DFT results

| compound | symmetry | case | method | remark | result |
|---|---|---|---|---|---|
| InGaSTe | Pm | - | HSE06 | - | calculated widest gap near the Fermi level 1.437 eV; calculated gap between filled and empty levels 1.437 eV |
| CaGe2O5 | P-1 | rhenium replacing germanium (site 1 of 3), 1/8 substitution | r²SCAN | - | substitution energy 1.3 eV |
| intermetallic Sr2AuIn3 | Cm | neutral missing indium atom (site 2 of 3), 24-atom supercell, referenced to the pure elements | GGA-PBEsol | - | formation energy 1.4 eV |
| CoO8Cl2 | - | 2D sheet | MS1 | - | largest spin moment on one atom 2.729 μB |
| intermetallic SrYAu2Al2 | Pmn21 | - | GGA-PBEsol | - | formation energy -0.7 eV/atom |
| Sc4Al3N7 (scandium aluminum nitride) | Cm | neutral missing scandium atom (site 2 of 4), supercell of 42 atoms | optB88-vdW | doubtful: the moment doesn't fit the electron count, so bands are partly filled on this k-mesh | net spin moment of the cell 1.179 μB; largest spin moment on one atom 0.240 μB |
| NaLiTe (sodium lithium telluride) | Pnma | (010) facet, film 9.1 angstroms in thickness | GAM | - | calculated band gap 1.7 eV |
| Zr5Sb3P | P63/mcm | neutral missing antimony atom, 36-atom supercell, referenced to the pure elements | r²SCAN | - | formation energy 3.1 eV |
| RbGaBiH (rubidium gallium bismuth hydride) | P3m1 | neutral missing bismuth atom, supercell of 36 atoms | LDA | doubtful | net spin moment of the cell 0.478 μB; largest spin moment on one atom 0.079 μB |
| SrIr2In2 | I4/mmm | (100) surface, 4.5 Å film | LDA | doubtful: it includes the strain energy of another functional's geometry | surface energy 1.3 J/m2 |
| Mo2WPt6Cu2Ni | Amm2 | - | EAM (force field) | - | transverse speed of sound in a polycrystal 1.628 km/s; elastic Debye temperature 225.2 K |
| half-Heusler TaCoSn | - | (110) facet, film 8.3 angstroms in thickness | r²SCAN | doubtful: the gap is so narrow that the bands may be crossed or inverted | calculated band gap 0.0 eV |